First-principles data

crystal & space group & case & method & remark & result \\
\hline
Ge–Si oxidation by HO2⁻(aq) in SiGe modeled as the Ge(SiH3)2(OH)-SiH3 cluster & - & with 3 more explicit water molecules and 1 mol dm⁻³ etchant, oxidation in more than one step, not the most favourable route found & r2SCAN-D4/SMD//B3LYP-D4 & this method missed its lab check; ωB97M-V's barriers for Ge and SiGe are far above those from measured etch rates & Gibbs energy of activation at 25 °C taken as the largest increase from the reactants or any preceding minimum 21.3 kJ mol⁻¹ \\
rock salt GaN with Be on 12.5% of the cation sites and compensating vacancies on 4.17% of the N sites & - & stress-free, one quasi-random Ga42Be6N46 cell & HSE06 on r2SCAN+rVV10 geometries & not checked against measurements & valence band edge relative to the wurtzite VBM, with levels aligned at the anions 0.15 eV; ΔCBM vs. wurtzite, anion alignment 0.32 eV \\
SiI3CH2CHCH2 adsorbate on IrSi(011) with Si termination, indexed with axes b < a < c & - & - & rev-vdW-DF2 & - & shortest C-Ir distance (adsorbate C, surface Ir) 2.18 Å; shortest C-Si distance (adsorbate C, surface Si) 1.90 Å; shortest I-Ir distance (adsorbate I, surface Ir) 2.92 Å; shortest I-Si distance (adsorbate I, surface Si) 3.13 Å; carbon–carbon bond length in the adsorbate 1.53 Å; C-Si bond length of the adsorbed species 1.90 Å \\
fluorine incorporated in place of oxygen in an amorphous In-Ga-O network (In-to-Ga ratio of 2 to 1) & - & O site, original bond lengths 1.90 Å (Ga), 2.03 Å (In), 2.18 Å (In), Fermi energy at the CBM, relative to ½F2 and ½O2 & HISS & a learned potential made the glass; not checked against measurements; one site in one model & defect formation energy, q = +1 -1.08 eV \\
single O atom inserted into amorphous Ta4N & - & in one cell, at the most stable site, with nearby atoms Ta 2.10, Ta 2.11, Ta 2.15, Ta 2.25, Ta 2.60 Å away & DFT-r2SCAN & a learned potential made the glass & lowest of the three O vibrational frequencies with host atoms fixed 353 1/cm; intermediate of the three vibrational eigenfrequencies of the O atom in a static host 385 1/cm; oxygen vibrational wavenumber in the fixed host (highest of three modes) 536 1/cm \\
gas-phase reaction Pb(OEt)4 → Pb(OH)(OEt)3 + C2H4 & - & - & PBE0-D3(BJ) & not checked against measurements & ΔH_298K for the reaction 72.1 kJ mol⁻¹; entropy of reaction, ΔS_rxn (T = 298 K, P = 1 bar) 169 J/(mol K) \\
zinc-blende gallium arsenide & F-43m, cubic & As_Ga, global-minimum configuration found for each charge state & DFT-r2SCAN & - & (0/1+) defect level above the top of the valence band 0.57 eV; pressure coefficient of the (+1/0) transition level relative to the valence band maximum 16 meV/GPa; pressure dependence of the (+1/0) level depth below EC, d(EC − ET)/dP 95 meV/GPa \\
the first intermediate in the aqueous cleavage of the Si-Ge bond of SiH(SiH3)2-GeH3 (a cluster model of SiGe) by water & - & 3 further explicit waters, in pure water, direct path with no adduct; at this point: with the bond broken and a new group on the center & ωB97M-V/SMD//B3LYP-D4 & - & Si-Ge WBO (bond to leaving group) 0.07; IAO partial charge of the central Si 0.61 e; charge of the departing Ge atom in the intrinsic atomic orbital basis -0.35 e; WBI(Si–O, new bond) 0.63 \\
low-density non-crystalline SiO2 & - & one He atom, at rest in the deepest energy well of a single cell, centered 3.08 Å from the closest atom of the undisturbed matrix, with a closest contact of 3.09 Å between He and O & r2SCAN+rVV10 & the glass is a bond-switching model & net Bader charge of the helium atom 0.00 e; greatest distance moved by any atom of the glass 0.01 Å; glass deformation energy E_def 0.00 eV \\
a free-standing (101) film of 3 cation layers cut from polar orthorhombic (Pca21) Hf0.5Zr0.5O2 & - & polar axis c, Hf and Zr in alternate planes, bare, faces named by its polarization as cut & r2SCAN+rVV10 & not checked against measurements; the film left that phase as it relaxed, and what it became depends on the search & CN_eff (cation layer 1 from the polarization's positive face) 4.8; CN_eff (cation layer 2 from the polarization's positive face) 5.8; CN_eff (cation layer 3 from the polarization's positive face) 4.8 \\
gaseous Hmmp⁺ & - & doublet, cation of: 1-methoxy-2-methyl-2-propanol & ωB97X-D3(BJ) & - & lowest net spin Nα − Nβ on one CH3 group (Hirshfeld partitioning) 0.03; maximum Hirshfeld spin on an individual CH3 fragment 0.06; Hirshfeld spin density on the oxygen bearing no hydrogen atoms 0.23; spin population (Hirshfeld) of the CH2 moiety 0.27; Hirshfeld spin density on the carbon bearing no hydrogen atoms 0.21; spin population (Hirshfeld) of the OH moiety 0.16 \\
the gas-phase dissociative ionization e⁻ + SiHBrI2 → SiHBrI + I⁺ + 2 e⁻ & - & - & CCSD(T)//ωB97X-D3(BJ) & not checked against measurements & 0 K thermochemical limit for the reaction 13.22 eV \\
OH-covered Al/Rh-terminated RhAl(110) & - & surface cell area 1.01 nm² & RPBE//rev-vdW-DF2 & not checked against measurements; the surface itself rearranges; may be far too high, as forms that rebuild the surface were set aside & mean formation energy per adsorbate at 15.8 per nm², against H2O(g) and H2(g) -0.10 eV \\
amorphous 3:2:1 indium-gallium-zinc oxide & - & In atom (neighbours O at 2.14, 2.15, 2.22 and 2.27 Å; H at 1.77 Å; nearest metal Ga at 2.98 Å; 1.77 Å from the defect) at an O vacancy holding one H (charge +1; as H on metal; the missing O was bonded to 2 In and 1 Zn; nearest metals In at 1.9 Å, Zn at 2.3 Å, In at 2.6 Å, Ga at 2.9 Å and Ga at 3.3 Å) & LAK on r2SCAN geometries & such values missed their lab check, which had only other elements; a learned potential made the glass; includes a lasting rearrangement of the glass & C_Q(¹¹⁵In) -281 MHz; electric field gradient asymmetry parameter 0.27 \\
gas-phase reaction SiF2 → SiF + F & - & - & PBE0-D3(BJ) & - & d(Si-F) to the leaving ligand in the reactant 1.602 Å; summed Wiberg-Mayer bond order to the departing ligand 0.76; reciprocal of the compliance constant of the bond that breaks 484 N/m; net Bader charge on the leaving group in the reactant -0.87 e; electronic dissociation energy to unrelaxed fragments 626 kJ mol⁻¹ \\
Mo (molybdenum) & Im-3m, cubic & free-standing [110] nanowire (d = 0.6 nm), 8 atoms/cell & DFT-r2SCAN & - & broken-bond fraction of the ideal bulk-truncated structure (bulk bonds ≤ 3.28 Å) 46 %; fraction of undercoordinated atoms in the ideal bulk-cut structure 100 % \\
AlPd(210) slab & P213, cubic & outer planes as cut: Pd/Al/Al/Pd at depths of 0.0/0.1/0.2/0.3 Å & r2SCAN+rVV10//rev-vdW-DF2 & not checked against measurements & work function 4.44 eV \\
gas-phase ion-pair formation e⁻ + 4-MeC6H4NH2 → C7H8N⁺ (SMILES Cc1ccc([NH])cc1) + H⁻ + e⁻ & - & parent molecule: 4-methylaniline & CCSD(T)//ωB97X-D3(BJ) & not checked against measurements & 0 K thermochemical limit for the reaction 10.68 eV \\
wurtzite GaN & - & (0001) film at -3% biaxial strain & DFT (LDA) & the same calculation in r2SCAN+rVV10 missed its lab check & high-frequency dielectric constant perpendicular to the c axis 5.42; ε∞ (E ∥ c) 5.87 \\
wurtzite GaN with Sc on 66.7% of the cation sites & - & stress-free, one quasi-random Sc32Ga16N48 cell & DFT-HSE06 & not checked against measurements & kt² 35.5 % \\
SiC (silicon carbide) & F-43m, cubic & primary knock-on carbon atom, T = 0 K, 184 atoms, CN = 4 (Si), initial velocity along [0.32 -0.48 1], 26° off the PKA→bonded neighbor vector, impact parameter b = 0.8 Å to Si 1.7 Å ahead & r2SCAN molecular dynamics & - & greatest distance of the primary recoil atom from its original site for an initial kinetic energy of 11.9 eV 0.89 Å; greatest distance of the primary recoil atom from its original site for an initial kinetic energy of 17.2 eV 1.40 Å; greatest distance of the primary recoil atom from its original site for an initial kinetic energy of 20.6 eV 1.83 Å; greatest distance of the primary recoil atom from its original site for an initial kinetic energy of 24.8 eV 2.32 Å; greatest distance of the primary recoil atom from its original site for an initial kinetic energy of 29.7 eV 3.23 Å; greatest distance of the primary recoil atom from its original site for an initial kinetic energy of 35.7 eV 4.11 Å \\
WOCl4 on clean RuAl(110) & - & 1.00 intact molecules per nm² & r2SCAN+rVV10 & at best metastable, as a reacted form is lower in r2SCAN+rVV10 & largest change in W-O bond length on adsorption 0.131 Å \\
first transition state for hydrolysis of the Si-O bond of the SiO2 cluster model SiF3-OSi(OSiH3)3 in aqueous solution & - & 3 further explicit waters, in pure water, associative path; at this point: Si-O forms & B3LYP-D4/C-PCM & - & r(Si–O_leaving) 1.600 Å; magnitude of the imaginary vibrational frequency 106 1/cm; forming Si–O bond distance 2.303 Å; angle between the forming bond and the leaving-group bond 83 degrees \\
clean Si0.5Ge0.5(100)-p(2×2) with buckled dimers & - & C atom (bonded to H and 2 C) of intact adsorbed hexafluoroacetylacetone (enol), surface concentration Γ = 0.82 nm⁻² & r2SCAN+rVV10 & one random arrangement of the alloy & C–H bond length 1.08 Å; min. C-C bond distance 1.34 Å; largest bonded C–C distance 1.49 Å; vertical offset Δz from the highest non-H atom of the pre-adsorption surface 2.2 Å \\